First-principles data

When thermal atomic layer deposition of rhodium on Rh(111) with (EtCp)Rh(CHD) followed by HI and then H2 (doses: 10 Pa for 2 s then 100 Pa for 10 s then 100 Pa for 10 s, with 5 s purges, chd: 1,3-cyclohexadiene) is calculated with a mean-field microkinetic model on optB88-vdW//rev-vdW-DF2 (worse than guessing on published processes) (remark: this model missed its lab check; the model has no sink for the precursor's carbon, so any that stays limits growth; self-limited growth), the net growth per cycle (GPC) of Rh at 300 °C is 2.0 atoms/nm² and the net growth per cycle (GPC) of Rh at 400 °C is 1.5 atoms/nm².